CsF6LaRb2 in C2/m, No. 12, (010) slab, 7.0-Å-thick slab by vdW-DF3-opt1 => E_vac − E_VBM 6.67 eV
HfS2Se2Zr in Cm, No. 8, atomically thin sheet, 3L by sX-LDA (remark: doubtful) => E_vac − E_VBM 6.32 eV
GaS2 in P-1, sheet, 1 layer by rVV10 => E_vac − E_VBM 5.26 eV
Pt3S4SeTe, point defect Se(S)^{0} (site 2 of 2) in a sheet, 36-atom simulation cell by r2SCAN+rVV10 (remark: doubtful) => E_vac − E_VBM 5.64 eV
O4TiZr in I4_1md, No. 109, (110) slab, 4.7-Å-thick slab by GGA-PBEsol => E_vac − E_VBM 7.76 eV
MnMoO6Te, point defect N(O) (3-fold site) in a sheet, 1 of 24 replaced by HSE03 (remark: not the ground state; doubtful) => E_vac − E_VBM 6.67 eV
AlAs3Ga2 in Cc, No. 9, (010) slab, 6.9-Å-thick slab by HISS+SOC => E_vac − E_VBM 5.78 eV
AsGa2In2P3 in P3m1, No. 156, (11-20) slab, 8.0-Å-thick slab by GGA-PBEsol => E_vac − E_VBM 5.32 eV
K2PdF3Br in Amm2, (010) surface, 19.8 Å film by HSE06 hybrid DFT => E_vac − E_VBM 5.74 eV
AlAs4In3 in P3m1, No. 156, (11-20) slab, 4.2-Å-thick slab by HISS => E_vac − E_VBM 6.12 eV
Br2Cl4Rb2Zr in C2/m, No. 12, (010) slab, 3.6-Å-thick slab by rev-vdW-DF2 => E_vac − E_VBM 6.87 eV
HgS3Zn2, (11-20) slab, thickness t ≈ 8 Å (ordered-cell indices), Te substitution at the outermost S sites by DFT-LDA => E_vac − E_VBM 5.84 eV
vacancy-ordered double perovskite Cl6Rb2Zr in Fm-3m, No. 225, (111) slab, 5.8-Å-thick slab by r2SCAN+rVV10 => E_vac − E_VBM 7.28 eV
CrS3Sb in Pnma, No. 62, (001) slab, 6.3-Å-thick slab by GGA-PBEsol => E_vac − E_VBM 4.76 eV
PPdS in Pbcn, No. 60, atomically thin sheet, 2L by DFT-LDA => E_vac − E_VBM 5.98 eV
Al2AsGaSb2 in I-4m2, No. 119, (100) slab, 4.2-Å-thick slab by HISS => E_vac − E_VBM 5.64 eV